We ran r²SCAN+rVV10 on the reaction BH3(g) → BH2* + H* (dissociative adsorption) at the two atoms of one dimer (bare Si and bare Si) on clean Si(001)-2×1, calculated in a cell of four dimers (1.18 nm² cell) and found that its transition-state interatomic distance of the B–Si bond made in the reaction is 1.97 Å, its transition-state interatomic distance of the H–Si bond made in the reaction is 1.52 Å, its R(B-H) in the transition-state geometry, bond broken is 1.93 Å and its lower bound on ν_imag at the transition state is 282 1/cm.
When an In atom (bonded to 6 O at 2.10 to 2.26 Å) in amorphous InGaZnO4 cooled from the melt at 3 K/ps (melt-quench model no. 1, without defects) is calculated with HSE06 on r²SCAN geometries (remark: such values missed their lab check, which had only other elements; a learned potential made the glass), the QCC C_Q for In-115 is -80 MHz.
We ran PBE0-D3(BJ)//ωB97X-D3(BJ) on the gas-phase dissociative electron attachment e⁻ + SnMeBr2 → SnMeBr⁻ + Br (remark: not checked against measurements) and found that its thermochemical threshold Eth(0 K) is 0.82 eV.
We ran DFT-PBEsol on the band of the scissor of NH2 bonded to Al (one mode per cell) at the reacting site after the step N-H* + SiMe3(NMe2) → N-SiMe3* + HNMe2 on (10-10) face of AlN whose topmost Al atoms each carry one NH2 and whose topmost N atoms each carry one H (0.9 nm² surface cell) (remark: not checked against measurements; the product may have lower forms) and found that its infrared intensity per cell for polarization perpendicular to the surface is 4.3 km/mol.
When the aqueous cleavage of the Si-N bond of Si(NH2)3-NH2 (a cluster model of silicon nitride) by HF (3 further explicit waters, etchant at 1 mol/L, associative path) is calculated with ωB97M-V/C-PCM//B3LYP-D4 (remark: this method missed its lab check; ωB97M-V's Si-N barriers are far below those from measured etch rates), the Gibbs energy of activation at 25 °C taken as the largest increase from the reactants or any preceding minimum is 18.0 kJ/mol and the base-10 logarithm of the per-bond Eyring rate in s⁻¹ at 25 °C and an etchant concentration of 1 mol L⁻¹ is 9.6.
We ran ωB97M-V without VV10//ωB97X-D3(BJ) on gaseous Ni(CO)3(PH3) (name: tricarbonyl(phosphine)nickel) and found that its μ is 2.55 D.
When Co segregated at the Σ7 (321)[-111] symmetric tilt grain boundary in fcc Cu (0.96 nm² per solute atom) is calculated with DFT-r2SCAN (remark: this method missed its lab check), the min E_seg vs. substitutional solute in bulk Cu (E_seg < 0: segregation favored) is -0.02 eV.
We ran rev-vdW-DF2 on r²SCAN+rVV10 geometries on Ga single atom on pristine 1T-phase PtS2 monolayer, free-standing (remark: the same calculation in r2SCAN+rVV10 missed its lab check) and found that its depth of the deepest binding site below the free-atom energy (positive if bound) is 2.55 eV and its transition-state energy relative to the isolated atom, for passage through the sheet is 0.98 eV.